Calculated properties

Compound & Space group & System & Theory & Remark & Result & measured \\
\hline
gas-phase reaction GaF2 → GaF + F & - & - & ωB97M(2)//PBE0-D3(BJ) & not checked against measurements & enthalpy of bond dissociation at 298 K 280.2 kJ/mol & - \\
underdense amorphous InGaZnO$_4$ of density 4.75 g/cm³ & - & O atom (of a hydroxyl; neighbours Zn at 2.05 Å (which has 4 O), In at 2.10 Å (5 O), Zn at 2.10 Å (4 O); H at 1.042 Å; 1.04 Å from the defect) at interstitial H (charge +1; as a hydroxyl; nearest metals Zn at 2.5 Å, In at 2.6 Å, Ga at 2.6 Å, Zn at 2.6 Å and Zn at 2.8 Å), convolved with a 1 eV broadening function, energies calibrated on the observed peak of ZnO & r2SCAN with half a core hole & not checked against measurements; a learned potential made the glass; includes a lasting rearrangement of the glass & peak absorption cross section at the oxygen K edge (1st peak out of 3) 0.61 Mb; absolute height of the 2nd of 3 peaks in the oxygen K-edge absorption spectrum 0.82 Mb; O K-edge XANES intensity at the top of peak 3 of 3 (as a cross section) 1.59 Mb & - \\
SiCl$_3$(ads) → SiCl$_2$(ads) + Cl(ads) on Si-terminated CoSi$_2$(111) & - & - & RPBE//rev-vdW-DF2 & not checked against measurements & reaction energy relative to isolated adsorbed species, without coadsorbate interactions 0.08 eV & - \\
2-atom platinum cluster on the (111) surface of silicon, each top Si atom capped by one H & - & lowest-energy configuration found, surface reaction allowed & rev-vdW-DF2 & the same calculation in r2SCAN+rVV10 missed its lab check; it reacts with the surface, and a lower structure may well be missing & average adatom–adatom binding energy per atom of the cluster, isolated-adatom reference (positive = attractive) 0.29 eV; formation energy per atom relative to the bulk metal 1.13 eV & - \\
isolated neutral Se–Br atom pair & - & zero of energy at infinitely separated atoms, lowest electronic state obtained & scalar-relativistic Hartree-Fock & not checked against measurements & interaction energy at a separation of 2.2 Å -0.818 eV & - \\
gas-phase dissociation GaMe2(StBu)⁺ → GaMe(StBu)⁺ + CH3 & - & - & ωB97M-V//ωB97X-D3(BJ) & not checked against measurements & energy change on dissociation at 0 K 1.11 eV & - \\
gaseous TiI2⁻ & - & quartet, anion of: titanium diiodide & B2GP-PLYP-D3(BJ)//ωB97X-D3(BJ) & a ground state's spin is unsure & electronic energy of the doublet relative to the quartet 0.29 eV & - \\
ZrSi$_2$ & Cmcm & (1 1 1) facet, outer planes as cut: Zr/Zr/Si/Si2 at depths of 0.0/0.7/0.9/1.7 Å, axes: 3.7 × 14.8 × 3.7 Å & rev-vdW-DF2 & not checked against measurements & electron work function 3.24 eV & ZrSi2 (Cmcm): work function 4.1 eV \\
h-BN & P63/mmc & vanadium (V, which isn't a vacancy) on B's site & r2SCAN+rVV10 & - & d$_{min}$(V–N), q = +2 1.74 angstrom; off-center distance of the V dopant, charge state +2 0.90 angstrom; d$_{min}$(V–N), q = +1 1.79 angstrom; off-center distance of the V dopant, charge state +1 1.03 angstrom; d$_{min}$(V–N), q = 0 1.86 angstrom; off-center distance of the V dopant, charge state 0 1.17 angstrom & - \\
S occupying a Ru site at the coincidence-site-lattice Σ7 (321)[$\bar{1}$11] symmetric tilt boundary in CsCl-type RuAl & - & 1 solute atom per 1.00 nm² & r²SCAN & not checked against measurements; the host has moments that may be an artifact & Rice-Wang change in work of separation per solute atom, solute at its most stable site on either fracture surface (negative if embrittling) -2.18 eV; work of separation with solute minus that without, per area (solute at the most stable site of either fracture surface) -0.35 J/m²; fracture-surface segregation energy, lowest over the sites of both surfaces, relative to substitutional solute in bulk RuAl (negative = attractive) -3.61 eV & - \\
Si2ON2 & Cmc21 & interstitial Co & r2SCAN with HSE06 band edges & a lower state may be missing; a charge may not be stable & no-phonon line energy for hole trapping by the defect in charge state 0 4.43 eV; E$_{rel}$ (h⁺ capture at q = 0) 2.02 eV; mean energy of the phonons coupled to hole capture by a centre of charge 0 56 meV; lower bound on the electron–phonon coupling strength (Huang–Rhys S) for hole capture at defect charge 0 36.3; classical energy barrier for hole capture by multiphonon emission at charge 0 0.72 eV; PL FWHM (300 K, hole capture, initial charge 0) 0.89 eV & - \\
aqueous conversion of [Cu(C3H6NO2)(H2O)] (T-shaped, singlet, ligand bound by 1 amine N and 1 carboxyl O) to [Cu(C3H6NO2)(H2O)2] (seesaw, singlet, ligand bound by 1 amine N and 1 carboxyl O) & - & balanced by liquid water; ligand, in any protonation state: L-alaninate & ωB97M-V/SMD//B3LYP-D4 with 12 explicit outer waters and a learned potential's vibrations & not checked against measurements; unsure by about 10 kJ/mol & standard Gibbs energy difference (products − reactants) at 25 °C 3.0 kJ/mol & - \\
gaseous TeBr2 & - & name: tellurium dibromide & r2SCAN-D4//ωB97X-D3(BJ) & not checked against measurements & IE_v 8.36 eV; adiabatic IP 8.37 eV; EA_v 1.22 eV; EA_adiab 2.86 eV; vertical electron detachment energy of the anion 3.41 eV & - \\
gas-phase reaction AsH2(SiH3) → AsH2 + SiH3 & - & - & a collision-limit estimate on ωB97M-V//PBE0-D3(BJ) & not checked against measurements & log10 of an upper bound on the high-pressure rate constant in s⁻¹ at 200 °C -12.3; log10 of an upper bound on the high-pressure rate constant in s⁻¹ at 300 °C -7.1; log10 of an upper bound on the high-pressure rate constant in s⁻¹ at 400 °C -3.5 & - \\
monoclinic (P21/c) Hf0.5Zr0.5O2 with Sr on 3.12% of the cation sites and compensating vacancies on 1.56% of the O sites & - & clamped to the polar phase's (001) plane at 0% biaxial strain, in its own lowest orientation, one quasi-random Zr16Hf15SrO63 cell & DFT-LDA & not checked against measurements & smallest pseudocubic lattice constant 5.003 angstrom; length of the middle pseudocubic axis 5.207 angstrom; largest pseudocubic lattice parameter 5.236 angstrom & - \\
adlayer of EtCp on Ru(0001) & - & surface cell area 1.59 nm² & rev-vdW-DF2 & - & work function at a coverage of 0.6 per nm² 4.48 eV; layer-averaged Bader charge of the adsorbates at a surface density of 0.6 nm⁻² -0.28 e; work function at a coverage of 1.3 per nm² 4.08 eV; layer-averaged Bader charge of the adsorbates at a surface density of 1.3 nm⁻² -0.38 e; work function at a coverage of 1.9 per nm² 3.76 eV; layer-averaged Bader charge of the adsorbates at a surface density of 1.9 nm⁻² -0.44 e & - \\
rutile phase of SnO$_2$ & - & P42/mnm phase, no external stress & r2SCAN+rVV10 & not checked against measurements & proportion of the valence band edge derived from oxygen states 1; tin character of the conduction-band-edge states 0.58; oxygen character of the conduction-band-edge states 0.42 & - \\
wurtzite GaN & - & P-vacancy pair (P$_\text{N}$–V$_\text{N}$), most stable geometry for each charge state & HSE & not checked against measurements & relaxation volume of the defect with charge +1, electron chemical potential at the VBM 13.4 Å³; defect relaxation volume in charge state +1 at E$_F$ = E$_{CBM}$ 19.5 Å³; gradient of formation energy against tensile biaxial strain, (001) plane, charge +1, p-type limit (E$_F$ at VBM) -230 meV/%; dE_f/dε for uniaxial stress ∥ [100] (ε > 0 in tension, q = +1, E$_F$ = E$_{VBM}$, min. over orientations) -107 meV/%; maximum strain derivative of the defect formation energy over orientations, uniaxial tension along [100], charge state +1, Fermi level at the VBM -44 meV/% & - \\
reaction CHF$_2$CF$_2$CHF$_2$⁺(g) → CHF$_2$CF$_2$CHF⁺(g) + F(g) & - & parent molecule: 1,1,2,2,3,3-hexafluoropropane & ωB97M-V//ωB97X-D3(BJ) & not checked against measurements & energy change on dissociation at 0 K 2.67 eV & - \\
wurtzite AlN with Be on 8.33% of the cation sites and Zr on 8.33% of the cation sites & - & stress-free, one quasi-random Al40Be4Zr4N48 cell & r2SCAN+rVV10 & - & volume per cation site 21.08 Å³; axial ratio 1.579; average internal cell parameter u, in units of c 0.3859 & - \\
bare TiSi$_2$ (C54) (001) & - & MoO2Cl2 adsorbed on a full inhibitor layer of butanal (bound by butanal → C4H7O* + H*; 3.8 per nm²), 1.57 nm² supercell & r2SCAN+rVV10 & not checked against measurements; includes a rearrangement of the surface; other bonds change too; the reference layer relaxed to a lower form; the slab has a lower form & molecular E$_{ads}$, negative for exothermic adsorption -2.07 eV & - \\
H/Si(001)-(2×1) with one subsurface C atom under the active site & - & reaction SiCl2(g) + H* → SiHCl2* (insertion in a surface bond) at a surface Si atom, 2.36 nm² surface cell & RPBE//r2SCAN+rVV10 & not checked against measurements & ΔE$_{ads}$ before reaction (negative if bound) 0.38 eV; reaction energy with the separated reactants as the zero of energy, to the product -1.01 eV & - \\
gas-phase dissociative ionization e⁻ + B(vinyl)2 → B(vinyl) + C2H3⁺ + 2 e⁻ & - & - & CCSD(T)//ωB97X-D3(BJ) & not checked against measurements & reaction threshold energy from thermochemistry at 0 K 12.45 eV & - \\
gas-phase electron-impact dissociative ionization CoH(CO) + e⁻ → H⁺ + Co(CO) + 2e⁻ & - & - & B2GP-PLYP-D3(BJ)//ωB97X-D3(BJ) & not checked against measurements & reaction threshold energy from thermochemistry at 0 K 16.77 eV & - \\